First-principles data

Crystal  Functional  Remark  n-type barrier height [eV]  p-type barrier height [eV]
P21/c Pd7Se2(001) on P42/mnm SnO2(100)  r2SCAN+rVV10 with HSE06 band edges  this method failed a lab check: a barrier's change between two metals on one substrate  -0.0549  2.91